First-principles data

| Compound | Case | Theory | Remark | Energy change per cell on H2O uptake, relative to the bare film (negative if favourable) [eV] |
|---|---|---|---|---|
| freestanding (101)-oriented ZrO2 thin film 6 cation layers thick, cut from the ferroelectric orthorhombic Pca2_1 phase | polar axis along c, 3 H2O adsorbed on each surface and 1 H⁺ transferred from the positive to the negative surface per 37 Å² cell | r²SCAN+rVV10 | not checked against measurements; the bare film is only metastable | -10.001 |